According to G0W0 with spin-orbit coupling, huntite-type YSc$_3$(BO$_3$)$_4$ has a theoretical band gap of 7.9 eV.
According to evGW0, Li4Ca3Si2N6 in C2/m has a theoretical band gap of 4.5 eV.